Computed values

[r2SCAN] Au2MnAl (space group Fm-3m), (331) surface: E_vac − EF = 4.61 eV
[HSE06] Ba5Sb3O (space group #140): calculated Eg = 0.57 eV